First-principles data

| crystal | space group | case | method | remark | ¹⁷O quadrupole coupling constant [MHz] | site spin magnetisation (Voronoi-cell integration) [electrons] |
|---|---|---|---|---|---|---|
| corundum (aluminum oxide) | - | Ir in an interstitial position, charge -2, spin 1/2, about C1 symmetry, nucleus: O with 4 Al at 1.81 to 2.14 Å, 4.48 Å from the atom with the most spin | r2SCAN on HSE06 geometries | a lower, rearranged state exists | 3.39 | 0.014 |
| HfO2 | Pca21 | F on O's site next to Ti on Hf's site, charge 0, spin 1/2, on the O site with 3 Hf at a mean 2.10 Å, about C1 symmetry, nucleus: O with 1 Ti at 2.09 Å and 3 Hf at 2.11 to 2.22 Å, 2.09 Å from the atom with the most spin | r2SCAN on HSE06 geometries | the electron may be partly the host's own | -0.76 | 0.021 |